Computed values

We ran r2SCAN+rVV10 on 4Ha-tantalum(IV) selenide and found that its least plasma energy over polarisations is 1.16 eV, its ratio of the second-greatest to the greatest of the three principal plasma energies is 1, its share of sunlight that a flat surface absorbs is 70 %, its transmittance of daylight through a film 10 nm thick is 54 %, its plasmonic quality −ε1/ε2 at 633 nm is 0.00 and its reflectance at 633 nm is 29 %. We ran r2SCAN meta-GGA on Cs12K3Au4 in Im-3m and found that its least plasma energy over polarisations is 1.37 eV, its ratio of the second-greatest to the greatest of the three principal plasma energies is 1, its share of sunlight that a flat surface absorbs is 64 %, its transmittance of daylight through a film 10 nm thick is 89 %, its plasmonic quality −ε1/ε2 at 633 nm is 0.85 and its reflectance at 633 nm is 42 %. When 2H-NbS2 in P63/mmc is calculated with r2SCAN meta-GGA, the least plasma energy over polarisations is 1.35 eV, the ratio of the second-greatest to the greatest of the three principal plasma energies is 1, the share of sunlight that a flat surface absorbs is 70 %, the transmittance of daylight through a film 10 nm thick is 70 %, the plasmonic quality −ε1/ε2 at 633 nm is 0.00 and the reflectance at 633 nm is 24 %. When Pd2InAl in P4/mmm (wavelength: 555, thickness: 200) is calculated with DFT (PBEsol), the least plasma energy over polarisations is 6.69 eV, the ratio of the second-greatest to the greatest of the three principal plasma energies is 1, the reflectance at 555 nm is 46 %, the plasmonic quality −ε1/ε2 at 555 nm is 0.07, the lightness L* is 73.8 and the redness a* is -2. When pyrite-type gold diantimonide (wavelength: 633, thickness: 10) is calculated with r2SCAN meta-GGA, the least plasma energy over polarisations is 4.86 eV, the ratio of the second-greatest to the greatest of the three principal plasma energies is 1, the reflectance at 633 nm is 63 %, the plasmonic quality −ε1/ε2 at 633 nm is 0.12, the lightness L* is 83 and the redness a* is 2. We ran r2SCAN meta-GGA on Li2AuIn in F-43m and found that its least plasma energy over polarisations is 7.57 eV, its ratio of the second-greatest to the greatest of the three principal plasma energies is 1, its share of sunlight that a flat surface absorbs is 17 %, its transmittance of daylight through a film 10 nm thick is 61 %, its plasmonic quality −ε1/ε2 at 350 nm is 0.00 and its reflectance at 350 nm is 24 %. When Sc6Ga2N in Fm-3m is calculated with r2SCAN meta-GGA, the least plasma energy over polarisations is 2.61 eV, the ratio of the second-greatest to the greatest of the three principal plasma energies is 1, the share of sunlight that a flat surface absorbs is 49 %, the transmittance of daylight through a film 10 nm thick is 34 %, the plasmonic quality −ε1/ε2 at 633 nm is 0.23 and the reflectance at 633 nm is 56 %. When La4Bi3Se in P2/c is calculated with r2SCAN meta-GGA, the least plasma energy over polarisations is 2.85 eV, the ratio of the second-greatest to the greatest of the three principal plasma energies is 0.95, the share of sunlight that a flat surface absorbs is 63 %, the transmittance of daylight through a film 10 nm thick is 40 %, the plasmonic quality −ε1/ε2 at 633 nm is 0.00 and the reflectance at 633 nm is 36 %.